DFT results

According to r2SCAN, Nb<sub>5</sub>Te<sub>4</sub> in contact with SiGe(001) has an interface energy of 0.69 J/m².
According to r2SCAN, HfGe<sub>2</sub> in contact with InAlAs<sub>2</sub>(001) has an interface energy of -0.16 J/m².
At the r2SCAN level, YRh5 on N-terminated diamond(001) shows an interface energy of 2.87 J/m².
At the r2SCAN level, AuAl<sub>2</sub> in contact with AlSb(001) shows an interface energy of 0.85 J/m².
According to r2SCAN, MoSi<sub>2</sub> in contact with Si(111), with Ba segregation has an interface energy of 1.55 J/m².
At the r2SCAN level, Ni<sub>5</sub>Ga<sub>3</sub> in contact with diamond(001) shows an interface energy of 3.56 J/m².
According to r2SCAN, NbCrN on β-Ga2O3(001) has an interface energy of -0.29 J/m².
According to r2SCAN, WSi<sub>2</sub> in contact with Si(111), with C segregation has an interface energy of 1.72 J/m².